Computed values

When the palladium cobalt iridium silicide PdCo2IrSi8 (space group #10) is calculated with DFT-PBE (remark: doubtful: it includes the strain energy of another functional's geometry), the energy of mixing from PdCo3Si8 and PdIr3Si8 in the Cmmm structure is 10.60 meV/atom.